At the HSE06 with spin-orbit coupling where it matters, at 300 K level, As2CaSi [I-42d] shows a density-of-states mass of the holes in HSE06 of 0.36 mₑ.
At the DFT-r2SCAN level, FeNi2O4 [Fd-3m] shows a volume of 9.8 Å³/atom.